DFT results

crystal; space group; system; lab value; functional; remark; result
YScInN3; Imm2; (100) surface, 10.0 Å film; -; r²SCAN; -; E_vac − E_CBM 3.61 eV
indium monoarsenide; -; (110) slab, roughly 11 Å in thickness, outermost As sites occupied by P; -; PBEsol; -; E_vac − E_CBM 4.37 eV
ordered NbWS2.5Se1.5; P3m1, no. 156; As-on-S substitution (As_S) (site 1 of 5), on 1 of 15 sublattice sites; -; PBE+D3(BJ); -; "cell parameter a 3.268 Å; c-axis lattice parameter 24.59 Å; avg. dopant–NN distance (3 neighbors) 2.583 Å; relative change in mean atomic volume 0.078 %"
AgGaSbCl; R3m, no. 160; -; -; PBE+rVV10L; doubtful: it includes the strain energy of another functional's geometry; formation energy from the elements -0.29 eV per atom
CdHgSTe; P3m1; -; -; PBEsol; -; "cell parameter a 4.355 Å; c-axis lattice parameter 7.168 Å; mass per unit volume 6.667 g/cm^3; mean nearest-neighbour distance 2.614 Å; shortest interatomic distance 2.547 Å"
lithium metaniobate; C2/c, no. 15; (001) surface plane, 9.8 Å thin film; LiNbO3 (R3c): electron affinity 1.5 eV; HSEsol; -; E_vac − E_CBM 3.11 eV
w-BN; P63mc; (11-20) surface, 11.5 Å film; -; PET-OMat-S (machine-learned potential); -; E_surf 2.26 J m-2
SrAuSi3; I4mm; -; -; SevenNet-l3i5 (machine-learned potential); -; cell volume per atom 19.7 A^3/atom
IrCuAl4; I422, no. 97; -; -; PBEsol; doubtful; mean density of states in a window of roughly ±0.2 eV centred on E_F 0.358 states/eV per atom
CrB-type niobium monoboride; -; (001) surface plane, 4.8 Å thin film; -; PBE; -; mean density of states in a window of roughly ±0.2 eV centred on E_F 0.400 states/eV per atom
Mo12IrRhNi2; Fm-3, no. 202; -; -; r²SCAN; doubtful: it includes the strain energy of another functional's geometry; mixing energy relative to Mo6IrNi and Mo6RhNi in the Pm-3 structure -0.588 meV/atom
B11 ZrAg; P4/nmm, no. 129; -; -; r²SCAN; -; mean density of states in a window of roughly ±0.4 eV centred on E_F 0.523 states/eV per atom
Ti2InN3; P-3m1, no. 164; (10-10) surface plane, 5.3 Å thin film; -; PBEsol; -; calculated band-gap energy 0.87 eV
hexagonal-diamond germanium; -; (11-20) surface plane, H-terminated 6.0 Å slab; -; PBE; -; E_vac − E_CBM 2.74 eV
ordered In0.6Al0.4As0.4Sb0.6; R3m, no. 160; (11-20) surface plane, 8.9 Å thin film; -; revPBE+D3(BJ); -; IP 4.65 eV
6H-zinc monosulfide; -; (10-10) surface plane, 10.9 Å thin film; ZnS (phase not stated): ionisation energy 7.5 eV; r²SCAN; -; IP 5.34 eV
YRh2Ge2; I4/mmm, no. 139; -; -; r²SCAN; -; mean density of states in a window of roughly ±0.2 eV centred on E_F 0.457 states/eV per atom
Ba2TiSnO6; Fm-3m, no. 225; neutral missing O atom (V_O), 30-atom simulation cell; -; LDA; -; "mean radial shift ⟨Δr⟩ of the defect's first neighbours (negative if inward) -0.002 Å; displacement d_max of the most displaced host atom 0.244 Å"
Ga3PAsSb; P3m1, no. 156; neutral missing Ga atom (V_Ga) (next to 3 P and 1 Sb), 24-atom simulation cell; -; PBEsol; -; "mean radial shift ⟨Δr⟩ of the defect's first neighbours (negative if inward) -0.504 Å; displacement d_max of the most displaced host atom 2.075 Å"
ordered MgGe0.5Si0.5N2; P21, no. 4; B-on-Si substitution (B_Si), on 1 of 4 sublattice sites; -; PBEsol+D3; doubtful: it includes the strain energy of another functional's geometry; energy of substitution 3.40 eV
ordered InP0.75As0.25; Pm, no. 6; N-on-P substitution (N_P) (site 3 of 3), on 1 of 12 sublattice sites; -; PBE; -; energy of substitution 1.38 eV
ordered Hf0.5Ti0.5Ge0.5Si1.5; C2, no. 5; neutral Hf on the Ge site (Hf_Ge), 36-atom simulation cell; -; PBE; -; mean density of states in a window of roughly ±0.4 eV centred on E_F 0.390 states/eV per atom
Mg3RuC4; Immm, no. 71; (100) surface plane, 5.1 Å thin film; -; r2SCAN+D3(BJ); -; E_surf 1.62 J m-2
WZ aluminium arsenide; -; neutral As interstitial (As_i), 48-atom simulation cell; undoped AlAs (cubic, F-43m): band gap 2.16 eV (indirect); PBE0; doubtful; calculated width of the largest electronic gap close to E_F 1.488 eV
hcp Ni; P63/mmc; (0001) surface, 4.0 Å film; Ni (Fm-3m): mean surface energy 1.9 J/m²; WC; doubtful: it includes the strain energy of another functional's geometry; E_surf 2.14 J m-2
L12 Fe3Pd; Pm-3m, no. 221; -; -; revPBE; -; "mean density of states in a window of roughly ±0.2 eV centred on E_F 1.132 states/eV per atom; average electron speed at the Fermi level 2.788 10⁵ m/s; spin polarization near the Fermi level -75.10 %; maximum local spin moment 2.806 μB"
ZrSnSSe3; Cm, no. 8; two-dimensional crystal, number of layers: 1; -; LDA; doubtful; vacuum work function 5.98 eV
ordered Zr0.4Ti0.6N; R-3m, no. 166; -; -; PBEsol; -; "cell parameter a 3.082 Å; c-axis lattice parameter 37.63 Å"
BiSbSe3; -; Mn substituting for Bi in a sheet, 25% Mn; -; PBEsol; doubtful; calculated width of the largest electronic gap close to E_F 0.262 eV
ordered Hg0.75Zn0.25Se0.25S0.25Te0.5; Cm, no. 8; -; -; PET-OMAD-S (machine-learned potential); -; bulk modulus B 48 GPa
ordered Ta0.5Nb0.5C; P1, no. 1; Mo-on-Nb substitution (Mo_Nb) (site 2 of 3), on 1 of 6 sublattice sites; -; PET-MAD-S 1.6 (machine-learned potential); -; energy of substitution 1.51 eV
ordered SnS1.5Te0.5; R-3m, no. 166; neutral H interstitial defect (H_i), pure-element reservoirs, 24-atom supercell; -; AM05; doubtful: it includes the strain energy of another functional's geometry; energy of formation 0.21 eV